Calculated properties

Compound & Symmetry & System & Functional & Remark & Result \\
\hline
bixbyite In2O3 & Ia-3 & interstitial H next to interstitial O, net spin 1 μB at charge +2 and 0 μB at charge +1, in a metastable form at charge +2 & HISS & the pair isn't bound at some charges; from an extrapolated curve; such barriers missed their lab check, and real ones can be far lower & electron capture barrier from Marcus theory (initial charge state +2) 0.26 eV \\
BPSG with an atomic ratio B:P:Si = 3:2:14 (modeled as Si28B6P4O75) & - & reaction P-O + H2S → P-SH + H-O of one molecule with one P-O bond, 1.58 Å P–O bond, the one site taken for a low TS, attacked P neighbours 4 O, leaving O neighbours 1 P and 1 Si, 131° to the bond, IS with the molecule adjacent & r2SCAN+rVV10 & the glass is a bond-switching model & separation between the P under attack and the departing O 1.58 Å; P···S separation of the attacked centre and the guest molecule's S 5.80 Å; r(S_mol···H_transferred) 1.34 Å; distance of the transferred hydrogen atom from the leaving oxygen atom 5.72 Å \\